First-principles data

PBEsol run on titanium mononitride (TiN), Sc_{Ti} center (remark: not checked against measurements) finished: defect relaxation volume = 3.0 Å^3, rate of change of formation energy with (001) in-plane biaxial tensile strain = -91 meV/%, formation energy change per unit tensile strain under [100] uniaxial stress = -38 meV/%